DFT results

Formula & System & Method & Remark & Maximum penetration depth of Xe below the topmost surface atom (negative if above it) [Å] & Closest-approach distance r_min of the projectile to any platinum atom [Å] & max. recoil KE of any Pt slab atom [eV] \\
\hline
bare Pt(111) surface & one impact of a neutral 14.3 eV Xe atom, incidence angle 45° from the surface normal, impact parameters 1.37 and 0.74 Å to two top-layer Pt atoms, slab at 0 K & r²SCAN molecular dynamics & one trajectory, not a mean & -1.80 & 2.02 & 3.64 \\